First-principles data

According to DFT-PBEsol, a manganese interstitial in 2H-AlN (in the lowest form on its migration path) (remark: not checked against measurements) has a relaxation volume (charge +2, Fermi level at the valence band top) of 13.6 Å³ and a relaxation volume (charge +2, Fermi level at the conduction band bottom) of 26.8 Å³.
According to DD-r²SCAN, palladium at a substitutional site in diamond cubic Si (in its lowest form at each charge) (remark: the spin is unsure) has a relaxation volume (charge 0) of -2.0 Å³, a slope of the formation energy with tensile biaxial strain in the (001) plane (charge 0, minimum over orientations) of -68 meV/%, a slope of the formation energy with tensile biaxial strain in the (001) plane (charge 0, maximum over orientations) of 177 meV/%, a slope of the formation energy with tensile strain under uniaxial stress along [110] (charge 0, minimum over orientations) of -63 meV/% and a slope of the formation energy with tensile strain under uniaxial stress along [110] (charge 0, maximum over orientations) of 83 meV/%.
At the DFT-r2SCAN level, germanium incorporated on the gallium sublattice next to a vacant oxygen site in β-Ga₂O₃ in C2/m, No. 12 (in its lowest form at each charge) (remark: not checked against measurements) shows a relaxation volume (charge +1, Fermi level at the valence band top) of -3.1 Å³, a relaxation volume (charge +1, Fermi level at the conduction band bottom) of 4.1 Å³, a slope of the formation energy with tensile biaxial strain in the (001) plane (charge +1, Fermi level at the valence band top) of 80 meV/% and a slope of the formation energy with tensile strain under uniaxial stress along [100] (charge +1, Fermi level at the valence band top) of -51 meV/%.
At the DD-r²SCAN level, nitrogen incorporated on the oxygen sublattice next to tungsten incorporated on the indium sublattice in monoclinic GaInO₄Zn in P2/m, No. 10 (with its cations ordered, in its lowest form at each charge) (remark: not checked against measurements) shows a relaxation volume (charge +2, Fermi level at the valence band top) of 4.2 Å³, a relaxation volume (charge +2, Fermi level at the conduction band bottom) of 11.5 Å³, a slope of the formation energy with tensile biaxial strain in the (001) plane (charge +2, Fermi level at the valence band top) of 228 meV/% and a slope of the formation energy with tensile strain under uniaxial stress along [100] (charge +2, Fermi level at the valence band top) of 40 meV/%.